{"formula": "A15 Zr3Au", "sg": "Pm-3n", "case": "-2% biaxial strain in the (110) plane", "experiment": "unstrained Zr3Au (Pm-3n): band gap = 0 eV (a metal, no gap)", "xc": "optB88-vdW", "theoretical energy gap [eV]": 0.0}
{"formula": "MoWS4", "case": "sheet, +3% biaxial strain in its plane", "xc": "HSE", "theoretical energy gap [eV]": 1.8}
{"formula": "GaInO3", "sg": "R32, #155", "case": "uniaxial strain ∥ [0001]: -1.5%", "experiment": "unstrained GaInO3 (β-Ga2O3 type, C2/m): band gap = 3.3 eV (approximate)", "xc": "LAK", "theoretical energy gap [eV]": 2.7}
{"formula": "ideal β-cristobalite silicon(IV) oxide", "case": "uniaxial strain ∥ [111]: -1.2%", "experiment": "unstrained SiO2 (amorphous, fused silica): band gap = 9.0 eV (298 K)", "xc": "HSE06@PBE", "theoretical energy gap [eV]": 7.2}
{"formula": "VPF", "sg": "Cmmm", "case": "on the lattice of NbPF", "xc": "PW91", "theoretical energy gap [eV]": 0.0}
{"formula": "IrCo2", "sg": "P3m1", "case": "-0.5% uniaxial strain along [1-100]", "xc": "GGA-PBE", "theoretical energy gap [eV]": 0.0}
{"formula": "ZrNiSi4", "sg": "R-3m", "xc": "GGA-PBE", "theoretical energy gap [eV]": 0.0}
{"formula": "TiWO5", "sg": "Pm, #6", "case": "pressurized to 5 GPa", "xc": "r2SCAN0", "theoretical energy gap [eV]": 3.4}